DFT results

According to r2SCAN molecular dynamics, one impact of a neutral 14.3 eV Xe atom on clean (111)-oriented platinum surface (θi = 45° from the normal, impact parameters b1 = 1.31 Å and b2 = 1.61 Å (both top-layer Pt), Ts = 0 K) (remark: one trajectory, not a mean) has an E_kin of the remaining atoms at the final time step (343 fs) of 2.61 eV, an increase in potential energy at the end of the 343 fs run of 2.34 eV and a final energy loss to the surrounding solid through damping after 343 fs of 1.49 eV.

According to transition-state theory on rev-vdW-DF2//r2SCAN+rVV10, the reaction O-Hf(C5H5)(OH)2* + H2O → O-Hf(OH)3* + CpH (co-reactant's ligand exchange; following O-H* + HfCp(NMe2)3 → O-Hf(C5H5)(NMe2)2* + HNMe2 and then O-Hf(C5H5)(NMe2)2* + H2O → O-Hf(C5H5)(NMe2)(OH)* + HNMe2 and then O-Hf(C5H5)(NMe2)(OH)* + H2O → O-Hf(C5H5)(OH)2* + HNMe2; the grafted Hf is bonded to one O of the surface) on α-cristobalite SiO2(101) with 4.9 single Si-OH groups per nm² (lateral cell area of 1.63 nm²) (remark: r2SCAN+rVV10 missed its lab check on barriers; a higher saddle may lie on the way) has a log rate (base 10, s⁻¹ per free site) with the gas at 1 Torr as the initial state, at 100 °C of -4.0, a log rate (base 10, s⁻¹ per free site) with the gas at 1 Torr as the initial state, at 200 °C of -2.7, a log rate (base 10, s⁻¹ per free site) with the gas at 1 Torr as the initial state, at 300 °C of -1.8, a log rate (base 10, s⁻¹ per free site) with the gas at 1 Torr as the initial state, at 400 °C of -1.1, a log10 of the rate coefficient in s⁻¹ for crossing the barrier out of the adsorbed state at 100 °C of -1.8 and a log10 of the rate coefficient in s⁻¹ for crossing the barrier out of the adsorbed state at 200 °C of 1.3.

At the rev-vdW-DF2 level, PF3* → PF2* + F* on Co/Si-terminated CoSi(100) (remark: not checked against measurements) shows an energy change of the surface reaction, each species adsorbed on its own of 0.28 eV.

At the PBEsol on HSE06 geometries level, interstitial O next to interstitial O in HfZrO4 (Pc) (polar orthorhombic phase, Hf and Zr in alternate (001) planes, charge +1, spin 1/2, about C1 symmetry, nucleus: Hf with 8 O at 2.05 to 2.36 Å, 2.19 Å from the atom with the most spin) (remark: this charge is never the stable one) shows an integrated spin magnetization in the atom's Voronoi volume of -0.006 electrons.

At the DFT (PBEsol) level, the Al-for-Hf substitution in a metal-insulator-metal structure of monoclinic HfO2(010) with W(110) contacts and 5.6 nm⁻² of excess O (N = 9.4×10¹³ cm⁻², m-HfO2 site coordinated to 6 O, 3.0 Å from the electrode's outermost plane at interface 1) (remark: one site in one model; another form of the defect shifts it differently; only its sign was checked against measurements) shows a ΔSBH for electrons (positive = increase in effective work function) of 0.07 eV.

According to HSE06 on r2SCAN geometries, an O atom (bonded to 2 In and 2 Zn; 3.57 Å from the defect) at an O vacancy holding one H (charge -1; as H on metal; the missing O was bonded to 2 In, 1 Ga and 1 Zn; nearest metals Zn at 1.8 Å, Ga at 1.9 Å, In at 2.0 Å, In at 2.6 Å and In at 3.8 Å) in reduced-density amorphous InGaZnO4 (ρ = 5.24 g cm⁻³) (remark: such values missed their lab check; a learned potential made the glass; it may ionize in a larger cell; metals trap two of the electrons, and in HSE06 such forms are almost never as stable as charge +1) has a ¹⁷O QCC (C_Q) of 1.09 MHz.

At the r2SCAN on r2SCAN+rVV10 geometries level, an O atom (bonded to C, and to Si of the surface) of intact adsorbed acetone on clean (100) surface of silicon with p(2×2) ordering of buckled dimers (0.85 nm⁻² coverage) shows an atoms-in-molecules (AIM) charge on O in the ground state of -1.33 e, a q_Bader(O) with the core hole (hole charge included) of -0.79 e and a screening electrons gained by the adsorbate with the core hole (Bader count, which overstates charge transfer) of 0.34.

At the rev-vdW-DF2 level, Ir(MeCp)(cod) adsorbed on Ir(211) (cod: 1,5-cyclooctadiene) shows a zero-point energy change on adsorption (ΔZPE) of -0.12 eV, a q_Bader(ads) of -0.22 e, an adsorption-induced work function change at a coverage of one adsorbate per 1.82 nm² of -0.99 eV and a largest harmonic frequency of the adsorbed species of 3073 cm-1.

At the transition-state theory on r2SCAN+rVV10 level, the reaction RuCpEt(CO)2 → C9H9O2Ru* + H* (by C-H scission; RuCpEt(CO)2 = dicarbonyl(cyclopentadienyl)(ethyl)ruthenium) on Ru (0001), bare (supercell area 1.01 nm², p_gas = 10 Pa) (remark: this method missed its lab check on sticking probabilities; a lower path may exist; with estimated vibrations) shows a log10 of the net rate per site in s⁻¹ at 150 °C, for this reaction in the absence of competing ones of 4.2, a log10 of the net rate per site in s⁻¹ at 250 °C, for this reaction in the absence of competing ones of 4.2, a log10 of the net rate per site in s⁻¹ at 350 °C, for this reaction in the absence of competing ones of 4.1 and a log10 of the net rate per site in s⁻¹ at 450 °C, for this reaction in the absence of competing ones of 4.1.

At the scalar-relativistic CCSD(T) level, an isolated neutral Sc–Hf atom pair (lowest electronic state found, relative to the separated-atom limit) (remark: not checked against measurements; lacks spin-orbit coupling, which matters here; less sure, as one determinant describes the pair poorly) shows an interatomic potential at 1.8 Å of 2.966 eV and an interatomic potential at 2 Å of 0.545 eV.

At the r2SCAN with HSE06 band edges level, substitutional vanadium on the Si site in sinoite (Si2ON2) (remark: a further charge may be stable; this method missed its lab check) shows an upper limit of the stable charge-state range of 1 e.

At the DFT (r2SCAN) level, tetragonal WSi2 (I4/mmm) (C11b-type structure, under isotropic tensile stress) (remark: past the first instability in r2SCAN) shows a dilatation (V − V0)/V0 at mean linear strain εm = 10% of 33.1 %, a dilatation (V − V0)/V0 at mean linear strain εm = 12% of 40.5 % and a dilatation (V − V0)/V0 at mean linear strain εm = 14% of 48.1 %.